Simulation summary

| crystal | space group | method | net magnetic moment μ [μB/atom] |
|---|---|---|---|
| CrNi5Pd2 | I4/mmm | r²SCAN | 0.7 |
| YScMg₂ | P4/mmm | r²SCAN | 0.1 |
| Ni2RhS4 | Imma | r²SCAN | 0.0 |
| Fr₂TlFeF₆ | Fm3̄m | r²SCAN+U | 0.0 |
| Na4HgPu3S8 | R-3m | r²SCAN | 0.9 |
| NaNpCl₆ | C2/m | r²SCAN+rVV10 | 0.2 |
| ScHf₅Co₆ | Immm | r²SCAN | 0.4 |
| Cs2TaNiSe4 | C2/c | r²SCAN+rVV10 | 0.1 |
| Na₃NpBr₆ | P2₁/c | r²SCAN+U | 0.4 |
| SrLa2Cu2O6 | I4/mmm | r²SCAN | 0.0 |
| GaV₂Cl₆ | C2/m | r²SCAN+U+rVV10 | 0.0 |
| Zr₃Co₂Ru | Cmmm | r²SCAN | 0.4 |
| Rb₂CaNpTe₄ | P2/m | r²SCAN+rVV10 | 0.0 |
| LaFe3(BO3)4 | R32 | r²SCAN+U | 0.0 |
| PtVTe₂ | P2₁/c | r²SCAN+rVV10 | 0.0 |
| Ag6ReBr12 | R-3 | r²SCAN+rVV10 | 0.1 |